ordered Mg0.5Zn0.5O (P-4m2, #115), neutral V_Zn center, supercell size: 32 atoms by r2SCAN+D4 => net spin moment of the cell 2 μB, largest spin moment on one atom 0.289 μB
ordered Sn0.6Ge0.4 (Cm, #8), neutral V_Sn center (site 2 of 6), supercell size: 30 atoms by r2SCAN (remark: doubtful) => net spin moment of the cell 0.227 μB, largest spin moment on one atom 0.036 μB
ordered Ge0.5Si0.5O2 (Cmmm, #65), N_O center (next to 1 Ge and 2 Si), 25% N doping, +1% biaxial strain in the (001) plane ({001} in the parent tetragonal cell) by PBE => net spin moment of the cell 1 μB, largest spin moment on one atom 0.571 μB
rhombohedral BiFeO3 (R3c, #161), neutral Fe_Bi center, supercell size: 30 atoms by PBEsol => net spin moment of the cell 4.997 μB, largest spin moment on one atom 3.868 μB
ordered Sn0.5Ge0.5O2 (Pmn2_1, #31), neutral V_Sn center, supercell size: 24 atoms by PBE => net spin moment of the cell 3.938 μB, largest spin moment on one atom 0.427 μB
GeSi2N4 (Pm), neutral Ge vacancy (site 1 of 2), 28-atom cell by PBE+D3(BJ) => net spin moment of the cell 4 μB, largest spin moment on one atom 0.662 μB
HfSnS4 (P3m1, #156), neutral V_S center (site 3 of 4), supercell size: 24 atoms by r2SCAN (remark: doubtful: the moment doesn't fit the electron count, so bands are partly filled on this k-mesh) => net spin moment of the cell 1.388 μB, largest spin moment on one atom 0.202 μB
rhombohedral BaTiO3 (R3m), Fe substituting for Ti, 1 in 7 by PBE (remark: doubtful) => net spin moment of the cell 3.998 μB, largest spin moment on one atom 3.106 μB
ordered Mg0.25Cd0.5Zn0.25S (P3m1, #156), neutral V_Mg center, supercell size: 32 atoms by PBEsol (remark: doubtful: the moment doesn't fit the electron count, so bands are partly filled on this k-mesh) => net spin moment of the cell 1.563 μB, largest spin moment on one atom 0.207 μB
ε-InSe (P-6m2, #187), P_Se center (site 2 of 2), site fraction 1/16 by LDA (remark: doubtful: the moment doesn't fit the electron count, so bands are partly filled on this k-mesh) => net spin moment of the cell 0.516 μB, largest spin moment on one atom 0.097 μB
ordered MnHf0.5Ti0.5O3 (R3, #146), Zr_Hf center, site fraction 1/4 by LDA => net spin moment of the cell 0.005 μB, largest spin moment on one atom 4.029 μB
KNaLi2Se2 (P4mm), P substituting for Se (site 1 of 2), under +1% of biaxial strain in the (001) plane, 25% P by r2SCAN => net spin moment of the cell 1 μB, largest spin moment on one atom 0.268 μB
InGaAlP3 (Cm), neutral Ga vacancy, 36-atom cell by PBE0 (remark: doubtful) => net spin moment of the cell 3 μB
cotunnite-type SnCl2 (Pnma), Sb substituting for Sn, 1 in 8 by rev-vdW-DF2 => net spin moment of the cell 0.999 μB, largest spin moment on one atom 0.333 μB
α-Si3N4 (P31c, #159), S_N center (site 4 of 4), site fraction 1/16 by PBE (remark: doubtful: the moment doesn't fit the electron count, so bands are partly filled on this k-mesh) => net spin moment of the cell 0.888 μB, largest spin moment on one atom 0.051 μB
diaspore-type ScHO2, neutral V_H center, supercell size: 32 atoms by PBE => net spin moment of the cell 1 μB